With r2SCAN ΔSCF on r2SCAN+rVV10 geometries, we obtain for a surface Al atom (bonded to H and 3 O; level with the adsorbate-free surface's top heavy atom) beside reacted SiH4 (split into SiH3 (on O) and H (on Al)) on clean amorphous Al2O3 surface (0.90 nm⁻² coverage) (remark: its lab check passed, but had no case like this; one small patch, and a learned potential made the glass; other products may be lower) an Al 2p3/2 binding energy shift relative to the substrate peak of -0.72 eV, an initial-state Al 2p3/2 chemical shift referenced to the substrate signal of -0.98 eV and an Al 2p3/2 core-level shift from the substrate line (final-state part only) of 0.26 eV.

With RPBE ΔSCF on r2SCAN+rVV10 geometries, we obtain for a surface Al atom (bonded to 6 Ru and 3 Al, and to O of the adsorbate; 0.1 Å above the adsorbate-free surface's top heavy atom) beside reacted Si(OEt)4 (split into C6H15O3Si (on Al and Ru) and C2H5O (on Al and Ru)) on clean RuAl(110) (1.00 nm⁻² coverage) (remark: its lab check passed, but had no case like this; other products may be lower) an Al 2p3/2 binding energy shift relative to the substrate peak of 0.54 eV.